| compound | symmetry | case | theory | remark | barrier to splitting adsorbed H2O in r2SCAN [eV] | transition-state energy for splitting H2O in r2SCAN [eV] |
|---|---|---|---|---|---|---|
| Ni3PtN | Pm-3m | (111) surface | r²SCAN | on (111), nearest to Ni | 0.56 | -0.03 |